DFT results

Calculations on the polar Pca2₁ phase of Hf0.5Zr0.5O2 with 6.25 cat.% Fe and compensating vacancies on 1.56% of O sites (zero pressure, one Hf15Zr15Fe2O63 SQS) with r2SCAN+rVV10 yield an ECN of Fe of 5.3, an average first-shell bond length of Fe of 2.038 Å, an ECN of Hf of 6.7, an average first-shell bond length of Hf of 2.127 Å, an ECN of Zr of 6.7 and an average first-shell bond length of Zr of 2.141 Å.